{"compound": "HfWC2", "space_group": "R-3m", "system": "(10-14) slab", "method": "r2SCAN meta-GGA", "adsorption energy of whole CH4 in r2SCAN [eV]": -0.20}
{"compound": "Rh3Bi14", "space_group": "Fddd", "system": "(111) surface", "method": "r2SCAN meta-GGA", "adsorption energy of whole CH4 in r2SCAN [eV]": -0.19}
{"compound": "NaW5ReAsTe7", "space_group": "P1", "system": "(001) slab", "method": "r2SCAN meta-GGA", "adsorption energy of whole CH4 in r2SCAN [eV]": -0.15}
{"compound": "Ra8SnO6", "space_group": "I4/mmm", "system": "(001) slab", "method": "r2SCAN meta-GGA", "adsorption energy of whole CH4 in r2SCAN [eV]": -0.10}
{"compound": "orthorhombic magnesium silicon nitride", "system": "(100) slab", "method": "r2SCAN meta-GGA", "adsorption energy of whole CH4 in r2SCAN [eV]": -0.23}
{"compound": "rutile TiO2", "space_group": "P42/mnm", "system": "(100) surface", "method": "r2SCAN meta-GGA", "adsorption energy of whole CH4 in r2SCAN [eV]": -0.07}
{"compound": "Bi3InTe6", "space_group": "R3m", "system": "(11-20) slab", "method": "r2SCAN meta-GGA", "adsorption energy of whole CH4 in r2SCAN [eV]": -0.09}
{"compound": "c-Zr3N4", "space_group": "I-43d", "system": "(100) surface", "method": "r2SCAN meta-GGA", "adsorption energy of whole CH4 in r2SCAN [eV]": -0.30}
{"compound": "RhBi4", "space_group": "Fddd", "system": "(111) slab", "method": "r2SCAN meta-GGA", "adsorption energy of whole CH4 in r2SCAN [eV]": -0.19}
{"compound": "full-Heusler Ni2HfSn", "space_group": "Fm-3m", "system": "(110) surface", "method": "r2SCAN meta-GGA", "adsorption energy of whole CH4 in r2SCAN [eV]": -0.27}
{"compound": "SmIrIn", "space_group": "P-62m", "system": "(11-21) slab", "method": "r2SCAN meta-GGA", "adsorption energy of whole CH4 in r2SCAN [eV]": -0.20}
{"compound": "SrO", "space_group": "P-3m1", "system": "(01-13) surface", "method": "r2SCAN meta-GGA", "adsorption energy of whole CH4 in r2SCAN [eV]": -0.23}
{"compound": "Sr4ThB10C10", "space_group": "P4/m", "system": "(001) surface", "method": "r2SCAN meta-GGA", "adsorption energy of whole CH4 in r2SCAN [eV]": -0.09}
{"compound": "ScNiGa2", "space_group": "Cmcm", "system": "(010) surface", "method": "r2SCAN meta-GGA", "adsorption energy of whole CH4 in r2SCAN [eV]": -0.27}
{"compound": "La2Ru3Os", "space_group": "R-3m", "system": "(10-11) slab", "method": "r2SCAN meta-GGA", "adsorption energy of whole CH4 in r2SCAN [eV]": -0.13}
{"compound": "Zn2TaN3", "space_group": "Cmc21", "system": "(010) slab", "method": "r2SCAN meta-GGA", "adsorption energy of whole CH4 in r2SCAN [eV]": -0.63}
{"compound": "YTiSi", "space_group": "P4/nmm", "system": "(001) surface", "method": "r2SCAN meta-GGA", "adsorption energy of whole CH4 in r2SCAN [eV]": -0.11}
{"compound": "La2NiBi", "space_group": "Pnma", "system": "(101) slab", "method": "r2SCAN meta-GGA", "adsorption energy of whole CH4 in r2SCAN [eV]": -0.15}
{"compound": "RuIn15Sb16", "space_group": "I-4m2", "system": "(114) slab", "method": "r2SCAN meta-GGA", "adsorption energy of whole CH4 in r2SCAN [eV]": -0.18}
{"compound": "LiMgScNb6O11", "space_group": "P21/m", "system": "(100) slab", "method": "r2SCAN meta-GGA", "adsorption energy of whole CH4 in r2SCAN [eV]": -0.40}
{"compound": "ScMgHf14C8N8", "space_group": "Pm", "system": "(010) surface", "method": "r2SCAN meta-GGA", "adsorption energy of whole CH4 in r2SCAN [eV]": -0.15}
{"compound": "Y2Ru2Sn", "space_group": "Immm", "system": "(001) slab", "method": "r2SCAN meta-GGA", "adsorption energy of whole CH4 in r2SCAN [eV]": -0.15}
{"compound": "Li3IrPd4Cd4In4", "space_group": "P-43m", "system": "(110) slab", "method": "r2SCAN meta-GGA", "adsorption energy of whole CH4 in r2SCAN [eV]": -0.06}
{"compound": "monocalcium aluminate", "space_group": "Cmcm", "system": "(110) slab", "method": "r2SCAN meta-GGA", "adsorption energy of whole CH4 in r2SCAN [eV]": -0.22}